At the harmonic transition-state theory on rev-vdW-DF2 level, the reaction Mo(CO)6* → Mo(CO)5* + CO* on Mo(110) (remark: this method missed its lab check on barriers) shows a 200 °C forward rate constant, log10(k/s⁻¹) of 11.8, a 300 °C forward rate constant, log10(k/s⁻¹) of 12.0, a 400 °C forward rate constant, log10(k/s⁻¹) of 12.1, a log10 of the reverse rate coefficient in s⁻¹ per surface site at 300 °C, for unit coverages of the reacting species of 0.9 and a log10 of the reactive sticking coefficient at 300 °C of 0.0.